Calculated properties

With HSE, we obtain for wz-Al0.75Sc0.25N with a cation-site Ga concentration of 25% (stress-free, one quasi-random Al24Sc12Ga12N48 cell) (remark: this method missed its lab check) a calculated band gap (counting any defect levels) of 4.61 eV. With HSE06 on r2SCAN+rVV10 geometries, we obtain for Gd-doped polar orthorhombic ZrO2 (Pca2₁) with Gd on 6.25% of cation sites and charge-compensating vacancies on 1.56% of O sites ((001) film at +3% biaxial strain, one quasi-random Zr30Gd2O63 cell) (remark: not checked against measurements; 4f levels left out) a calculated band gap (counting any defect levels) of 4.96 eV. With r²SCAN, we obtain for polar o-ZrO2 with 25% of the cations replaced by Ti (stress-free, one quasi-random Zr24Ti8O64 cell) (remark: not checked against measurements) a calculated band gap (counting any defect levels) of 3.49 eV. With HSE, we obtain for tetragonal (P42/nmc) Hf0.5Zr0.5O2 with Sr on 3.12% of the cation sites and compensating vacancies on 1.56% of the O sites (stress-free, one quasi-random Zr16Hf15SrO63 cell) (remark: not checked against measurements; the tetragonal cell is distorted, and is tetragonal only on average) a calculated band gap (counting any defect levels) of 5.64 eV. With HSE, we obtain for charge-compensated Gd/Sc co-doped polar orthorhombic HfO2 (Pca2_1) with Gd on 6.25% and Sc on 6.25% of cation sites and vacancies on 3.12% of O sites (stress-free, one quasi-random Hf28Gd2Sc2O62 cell) (remark: not checked against measurements; 4f levels left out) a calculated band gap (counting any defect levels) of 5.21 eV. With HSE06 on r2SCAN+rVV10 geometries, we obtain for rutile TiO2 with 1 Nd for Ti and 1 Ta for Ti in 8 formula units (lowest arrangement found, stress-free, space group P1) (remark: not checked against measurements; functionals give different forms of the rutile cell; 4f levels left out) a calculated band gap of 3.70 eV. With HSE06 on r2SCAN+rVV10 geometries, we obtain for perovskite (SrTiO3)_4 containing 1 substitutional Zr at Ti positions ((111) film clamped to the lattice of SrRuO3, space group P1) (remark: not checked against measurements; for one orientation of the dopants) a calculated band gap of 3.66 eV. Calculations on tetragonal (P42/nmc) HfO2:Dy with Dy at a cation-site fraction of 12.5% and compensating V_O at an O-site fraction of 3.12% (stress-free, one quasi-random Hf28Dy4O62 cell) with r2SCAN+rVV10 (remark: not checked against measurements; the tetragonal cell is distorted, and is tetragonal only on average; 4f levels left out) yield a calculated band gap (counting any defect levels) of 4.83 eV. With r²SCAN, we obtain for P21/c HfO2 with 25% of the cations replaced by Sn (stress-free, one quasi-random Hf24Sn8O64 cell) (remark: not checked against measurements) a calculated band gap (counting any defect levels) of 3.89 eV. Calculations on orthorhombic LaYO3 (Pnma) with HSE06 on r2SCAN+rVV10 geometries yield a calculated band gap of 6.41 eV. With r²SCAN, we obtain for Ta/N co-substituted tetragonal ZrO2 of space group P42/nmc, with Ta on 6.25% of cation sites and N on 3.12% of anion sites (stress-free, one quasi-random Zr30Ta2O62N2 cell) (remark: not checked against measurements) a calculated band gap (counting any defect levels) of 4.16 eV. With DFT-LDA, we obtain for GaN (wurtzite), Zn content 8.33% and Ta content 4.17% of cation sites (stress-free, one quasi-random Ga42Zn4Ta2N48 cell) (remark: the same calculation in HSE06 missed its lab check) a calculated band gap (counting any defect levels) of 1.83 eV. Calculations on MgO in the rock-salt structure with Be occupying 6 of the 16 Mg sites in the cell (one quasi-random cell, stress-free, space group P1) with DD-PBE0 on r2SCAN+rVV10 geometries (remark: not checked against measurements; the rock-salt cell is probably only metastable; the rock-salt cell is far from its ideal form) yield a calculated band gap of 7.46 eV. Calculations on wz-Al0.67Sc0.33N with a cation-site La concentration of 8.33% ((0001) film at +1% biaxial strain, one quasi-random Al28Sc16La4N48 cell, lowest unconstrained path found for polarization reversal in 48 formula units) with HSE06 on r2SCAN+rVV10 geometries yield a calculated band gap (at the transition state) of 3.51 eV. Calculations on tetragonal (P42/nmc) ZrO2 co-doped with 3.12 at.% Y and 3.12 at.% V (cation basis) (stress-free, one quasi-random Zr30YVO64 cell) with HSE (remark: not checked against measurements) yield a calculated band gap (counting any defect levels) of 4.36 eV. With HSE06 on r2SCAN+rVV10 geometries, we obtain for GaN (wurtzite), Mg content 8.33% and Zr content 8.33% of cation sites ((0001) film at -2% biaxial strain, one quasi-random Ga40Mg4Zr4N48 cell) (remark: this method missed its lab check) a calculated band gap (counting any defect levels) of 3.17 eV.